Calculated properties

compound  symmetry  method  result
CsMnPO3F3  P2_1, No. 4  r²SCAN+U  elastic constant C46 5.6 GPa
YRh4ZnIn2  P4/mmm, No. 123  r2SCAN  elastic constant C11 255 GPa; elastic constant C12 96.3 GPa; elastic constant C13 120 GPa; elastic constant C33 242 GPa; elastic constant C44 76.5 GPa; elastic constant C66 69.2 GPa